{"compound": "RuH₂(PF₃)₂ on the mixed aluminum/ruthenium-terminated RuAl (110) surface", "method": "rev-vdW-DF2", "remark": "a bond is so stretched that an adsorbate may be little more than its pieces; a ligand is bound by another atom than usual", "minimum adsorbate–surface Ru–Al distance [Å]": 2.50, "shortest ruthenium-ruthenium bond from adsorbate to surface [Å]": 2.56, "minimum adsorbate–surface P–Ru distance [Å]": 2.17, "minimum adsorbate–surface H–Ru distance [Å]": 1.72, "max. F-P bond length (adsorbate) [Å]": 1.66, "adsorbate Ru–P bond length [Å]": 2.20}